First-principles data

At the DFT-r2SCAN level, a neutral Zn vacancy (site 3 of 4) in Cd3Zn4O7 (space group Cm) (28-atom cell) shows a total spin moment m$_s$ of the cell of 1.988 Bohr magnetons and a maximum local spin moment of 0.433 Bohr magnetons.

According to DFT-HSE06, an Ir2 Si1(001) slab (space group Pnma) (11.5 Å thick layer) has a density of electronic states g(E) within roughly 0.2 eV on either side of the Fermi level of 0.417 states/eV per atom.

According to DFT-r2SCAN, In at the Ir position (In$_\text{Ir}$) in L12 VIr$_3$ (1-in-24 replacement) has a substitutional energy of 1.4 eV.

According to DFT-HSE06, Sr substituting for Ca in a sheet of CaHI (25% Sr) has an EA of 2.4 eV.

At the DFT-PBEsol level, a Fe5 Pd1 Pt4(110) slab (space group P4/mmm) (7.6 Å thick layer) shows a mean nearest-neighbour distance of 2.597 Å, a height difference between the highest and lowest nuclei in the film of 5.721 Å and a shortest interatomic distance of 2.552 Å.

At the r2SCAN+D3(BJ) level, a free-standing 2D crystal of Se6 Ta1 Ti1 Zr1 (space group R3) (1-layer) shows a mean nearest-neighbour distance of 2.591 Å, a thickness between the outermost atoms of 3.152 Å and an a of 6.254 Å.

According to PET-OMat-S (machine-learned potential), a neutral La vacancy in LaYCu2 (space group P4/mmm) (32-atom cell, from the pure elements) has a defect formation enthalpy ΔH$_f$ of 1.6 eV.

At the PET-OMat-S (machine-learned potential) level, Mn2Al (space group I4/mmm) shows a formation energy from the elements of -0.3 eV atom⁻¹.

At the DFT-HSE06 level, a Ni1 O3 Tl1(100) slab (space group Pnma) (8.0 Å thick layer) (remark: doubtful) shows a calculated VBM–CBM gap of 0.4 eV.

At the DFT-PBEsol level, a L12 VPd$_3$(111) slab (4.4 Å thick layer) shows a surface energy of 1.8 J m-2.

According to DFT-r2SCAN, Al1 Bi1 O6 Sr2 (space group P2$_1$/c) has an a of 5.637 Å, a lattice constant b of 5.609 Å and a cell parameter along the c axis of 9.719 Å.

According to PET-OMAD-S (machine-learned potential), Te at the Se position (Te$_\text{Se}$) (next to 6 Pb) in Mg1 Pb2 Se3 (space group P$\bar{3}$m1) (1-in-12 replacement) has a substitutional energy of 0.5 eV.